{"formula": "Ti2TaS5Se", "sg": "P3m1", "case": "at 3 GPa", "xc": "HSE06+D3(BJ)", "volume per atom [Å^3/atom]": 17.3}
{"formula": "Ti2W5", "sg": "R-3m, no. 166", "xc": "PET-MAD-S 1.6 (machine-learned potential)", "arithmetic mean of the Voigt and Reuss shear moduli [GPa]": 87.87, "aggregate Young's modulus Y (VRH) [GPa]": 230.7, "elastic modulus C11 [GPa]": 328.6, "elastic modulus C12 [GPa]": 151.7, "elastic modulus C13 [GPa]": 139.0, "elastic modulus C33 [GPa]": 329.4}